Simulation summary

compound	space group	method	remark	transverse sound velocity v_t of the polycrystalline aggregate [km/s]	Debye temperature from elastic constants [K]
orthorhombic Al3B2As5	Imm2	PBE0	-	3.888	481.6
Mn3RuSn8	P422	MACE-MPA-0 (machine-learned potential)	-	2.203	266.7
tetragonal Ba4Mn4Sn3Ge	I4mm	r2SCAN	not the ground state	2.019	212.7
monoclinic MgBiS2I	C2/m	HSE06	-	2.042	227.5
ZnAlAsO	Pca21	PBEsol	-	2.705	356.2
trigonal InGa5P6	P3m1	PBEsol	-	3.317	397.9
monoclinic Zn2PCl2	C2/m	PBEsol	-	2.169	265.4
triclinic MgCdSi2SbAs3	P1	PET-OMAD-S (machine-learned potential)	-	2.340	266.7
Rb2Li2MgZnSe4	C222	PBEsol	-	1.979	225.0
tetragonal Ba2CaRuO6	I4/m	r2SCAN	not the ground state; doubtful	3.133	426.9
monoclinic Ga5AlNP5	Cm	PET-MAD-S 1.6 (machine-learned potential)	-	3.647	454.2
trigonal EuMn2Bi2	P-3m1	HSE06	not the ground state	1.764	185.7
triclinic MgGa2Se2STe	P1	PET-OMat-S (machine-learned potential)	-	2.066	227.0
orthorhombic YMn2SnSi	Cmcm	SevenNet-l3i5 (machine-learned potential)	-	2.544	323.9
orthorhombic ordered ScSi0.5Ge0.5	Amm2	PBEsol	-	3.961	497.5
monoclinic Sr2LaSbO6	C2/m	PBEsol	-	2.655	360.3
monoclinic Zn6S3Te2Se	C2	Stillinger-Weber (force field)	-	2.655	309.9
monoclinic La4S4TeSe	C2/m	PET-OMAD-S (machine-learned potential)	-	1.669	172.9
monoclinic K2CaHfS4	P2/m	BEEF-vdW	-	2.849	320.2
Ba2ZnCdSn2	C2/m	PBEsol	-	2.027	211.3
orthorhombic Ga4PAs2Sb	Pmm2	PBEsol	-	2.837	327.9
rhombohedral NaAgN2O6	R-3	PBEsol+D3(BJ)	-	1.893	276.3
triclinic Ag2LiAsTeSe3	P1	PET-OMAD-S (machine-learned potential)	-	1.337	153.7
orthorhombic HfSn2GeO8	Cmm2	r2SCAN	-	3.831	563.7